| compound | case | method | remark | desorption rate constant at 200 °C, log10(k/s⁻¹) | desorption rate constant at 300 °C, log10(k/s⁻¹) | desorption rate constant at 400 °C, log10(k/s⁻¹) |
|---|---|---|---|---|---|---|
| CO on Ni-terminated δ-Ni2Si(100), indexed with b < a < c | - | detailed balance with unit sticking on r²SCAN+rVV10//rev-vdW-DF2 | the same calculation in rev-vdW-DF2 missed its lab check on binding energies | -5.1 | -1.6 | 0.9 |
| SiF2 adsorbed on Mo(111) | - | detailed balance with unit sticking on optB88-vdW//rev-vdW-DF2 | the same calculation in rev-vdW-DF2 missed its lab check on binding energies | -12.8 | -7.6 | -4.0 |
| SiI2 adsorbed on Si-terminated Mo5Si3(110) | - | detailed balance with unit sticking on r²SCAN+rVV10//rev-vdW-DF2 | the same calculation in rev-vdW-DF2 missed its lab check on binding energies | -14.9 | -9.4 | -5.4 |
| AlCl2I(ads) on Al3Sc(111) with Al/Sc termination | - | detailed balance with unit sticking on optB88-vdW//rev-vdW-DF2 | the same calculation in rev-vdW-DF2 missed its lab check on binding energies; some starts fell apart, so it may be short-lived | -6.0 | -2.1 | 0.6 |
| AlH2F(ads) on RhAl(110) with Al/Rh termination | - | detailed balance with unit sticking on r²SCAN+rVV10//rev-vdW-DF2 | the same calculation in rev-vdW-DF2 missed its lab check on binding energies | -21.7 | -15.2 | -10.7 |
| Al(C2H5)2Br adsorbed on Al-terminated γ-TiAl(110) | - | detailed balance with unit sticking on optB88-vdW//rev-vdW-DF2 | the same calculation in rev-vdW-DF2 missed its lab check on binding energies; some starts fell apart, so it may be short-lived | 2.6 | 5.3 | 7.1 |
| surface-bound MoF3 on silicon-terminated tetragonal MoSi2(112) | - | detailed balance with unit sticking on RPBE//rev-vdW-DF2 | the same calculation in rev-vdW-DF2 missed its lab check on binding energies | -6.0 | -1.8 | 1.2 |
| C6H6/Ir(211) adsorption system | - | detailed balance with unit sticking on optB88-vdW//rev-vdW-DF2 | the same calculation in rev-vdW-DF2 missed its lab check on binding energies | -8.3 | -3.8 | -0.7 |
| EtCpH adsorbed on Al/Ir-terminated IrAl(110) | EtCpH: 1-ethylcyclopentadiene | detailed balance with unit sticking on r²SCAN+rVV10//rev-vdW-DF2 | the same calculation in rev-vdW-DF2 missed its lab check on binding energies | -6.4 | -1.9 | 1.1 |
| CH3CCH(ads) on NiAl(110) with Al/Ni termination | - | detailed balance with unit sticking on optB88-vdW//rev-vdW-DF2 | the same calculation in rev-vdW-DF2 missed its lab check on binding energies | -2.7 | 0.8 | 3.2 |
| Al(C2H5)Br2 adsorbed on Al-terminated Al3Ta(110) | - | detailed balance with unit sticking on rev-vdW-DF2 | this method missed its lab check on binding energies | -4.4 | -0.6 | 2.0 |
| O2(ads) on CoAl(110) with Al/Co termination | - | detailed balance with unit sticking on r²SCAN+rVV10//rev-vdW-DF2 | the same calculation in rev-vdW-DF2 missed its lab check on binding energies; some starts fell apart, so it may be short-lived; the slab's lower magnetic state isn't used | -6.1 | -2.2 | 0.5 |
| BH2OC(CH3)(CHC(CH3)(O)) adsorbed on Co(0001) | - | detailed balance with unit sticking on optB88-vdW//rev-vdW-DF2 | the same calculation in rev-vdW-DF2 missed its lab check on binding energies | 2.9 | 5.8 | 7.7 |
| adsorbed TaF5 on ε-TaN(10-11) (N termination) | - | detailed balance with unit sticking on rev-vdW-DF2 | this method missed its lab check on binding energies; some starts fell apart, so it may be short-lived | -16.6 | -10.6 | -6.4 |
| CH2CHCHCH2 adsorbed on Rh(211) | - | detailed balance with unit sticking on RPBE//rev-vdW-DF2 | the same calculation in rev-vdW-DF2 missed its lab check on binding energies | -0.4 | 2.7 | 4.9 |
| O2/Cu(111) adsorption system | - | detailed balance with unit sticking on rev-vdW-DF2 | this method missed its lab check on binding energies | 6.3 | 8.0 | 9.2 |
| cyclo[CH2CH2CH2CH2CH2CH2] adsorbed on W(110) | - | detailed balance with unit sticking on optB88-vdW//rev-vdW-DF2 | the same calculation in rev-vdW-DF2 missed its lab check on binding energies | 7.7 | 9.0 | 9.8 |
| CH3CHO adsorbed on Ni/Si-terminated NiSi(111) | - | detailed balance with unit sticking on RPBE//rev-vdW-DF2 | the same calculation in rev-vdW-DF2 missed its lab check on binding energies | 5.7 | 7.8 | 9.3 |
| SiBrCl3 on the Si-terminated (10-12) surface of NbSi2 | - | detailed balance with unit sticking on rev-vdW-DF2 | this method missed its lab check on binding energies | 12.5 | 13.1 | 13.5 |
| chd adsorbed on Ru(10-15) | chd: 1,3-cyclohexadiene | detailed balance with unit sticking on rev-vdW-DF2 | this method missed its lab check on binding energies | -14.5 | -8.9 | -5.0 |
| adsorbed Zn(C2H5)(acac) on the nickel (111) surface | acac: acetylacetonate | detailed balance with unit sticking on optB88-vdW//rev-vdW-DF2 | the same calculation in rev-vdW-DF2 missed its lab check on binding energies; some starts fell apart, so it may be short-lived | -1.7 | 1.9 | 4.5 |
| Si3H8 adsorbed on Si-terminated MnP-type RhSi(011) (axes b < a < c) | - | detailed balance with unit sticking on rev-vdW-DF2 | this method missed its lab check on binding energies; some starts fell apart, so it may be short-lived | 7.1 | 9.2 | 10.7 |
| SiCl3CH3 adsorbed on Si-terminated NiSi2(111) | - | detailed balance with unit sticking on optB88-vdW//rev-vdW-DF2 | the same calculation in rev-vdW-DF2 missed its lab check on binding energies | 11.1 | 11.9 | 12.4 |
| CH3C(CH2)NH2 on Al-terminated θ-CuAl2(001) | - | detailed balance with unit sticking on RPBE//rev-vdW-DF2 | the same calculation in rev-vdW-DF2 missed its lab check on binding energies | 9.6 | 11.2 | 12.3 |
| SiI3N(CH3)2 adsorbed on Si-terminated C49-TiSi2(021) (axes a < c < b) | - | detailed balance with unit sticking on optB88-vdW//rev-vdW-DF2 | the same calculation in rev-vdW-DF2 missed its lab check on binding energies; some starts fell apart, so it may be short-lived | 8.9 | 10.5 | 11.6 |